DFT results

formula; space group; theory; result
Ca5MgBr12; C2/m; r²SCAN+rVV10; "hole effective mass perpendicular to the ab plane 0.58 m_0; hole eff. mass (a direction) 2.8 m_0; hole effective mass along b 2.8 m_0"
alpha-KNO3; Pnma; DFT (r2SCAN); "hole effective mass along b 3.8 m_0; hole effective mass along the c axis 6.2 m_0; hole eff. mass (a direction) 42 m_0"
C10H10O7; P-1; r²SCAN+rVV10; "hole mass m_h at 26 degrees from [110] 9.4 m_0; hole mass m_h at 24 degrees from [1−10] 20 m_0; m_h* (17° from c*) 29 m_0"
CaCrF5; Immm; r²SCAN+U; "hole effective mass along the c axis 29 m_0; hole effective mass along b 34 m_0"
CoGaAlO4; P41; r²SCAN+U; "hole effective mass in the ab plane 39 m_0; hole effective mass along the c axis 24 m_0"
Zr6CBr12; R-3; r²SCAN+rVV10; "hole effective mass in the ab plane 39 m_0; hole effective mass along the c axis 0.82 m_0"
BiFe(SeO3)3; P212121; r²SCAN+U; "hole effective mass along the c axis 7.9 m_0; hole eff. mass (a direction) 8.4 m_0; hole effective mass along b 9.6 m_0"
NdTb3S6; P21/m; DFT (r2SCAN); "hole mass m_h at 2 degrees from [10−1] 0.35 m_0; hole effective mass along b 1.4 m_0; hole mass m_h at 4 degrees from [101] 2.0 m_0"
C12H38CuN16O12; P-1; r²SCAN+rVV10; hole mass m_h at 3 degrees from [101] 42 m_0
NaZn2(SeO3)2(OH); Pnma; DFT (r2SCAN); "hole effective mass along the c axis 3.7 m_0; hole effective mass along b 4.4 m_0; hole eff. mass (a direction) 6.5 m_0"
K2NaTcO4; I-4; DFT (r2SCAN); "hole effective mass in the ab plane 13 m_0; hole effective mass along the c axis 6.1 m_0"
C14H14Cl2N4Pb; P2/c; r²SCAN+rVV10; "hole effective mass along b 3.6 m_0; hole effective mass at 3° from the c axis 4.3 m_0; effective hole mass along a direction tilted 3° from the normal to the b–c plane 32 m_0"
Sr4Tc3O10; I4/mmm; DFT (r2SCAN); hole effective mass in the ab plane 1.1 m_0
alpha-cadmium sulfate; -; DFT (r2SCAN); "hole effective mass along b 2.5 m_0; hole eff. mass (a direction) 5.5 m_0; hole effective mass along the c axis 10 m_0"
Y2VO5; C2/c; r²SCAN+U; "hole effective mass along b 6.6 m_0; effective hole mass along a direction tilted 13° from the normal to the b–c plane 8.9 m_0; hole effective mass at 13° from the c axis 43 m_0"
Cu2MnSnSe2S2; C2; DFT (r2SCAN); "m_h* (11° from a) 0.74 m_0; hole effective mass along b 1.0 m_0; m_h* (11° from c*) 3.0 m_0"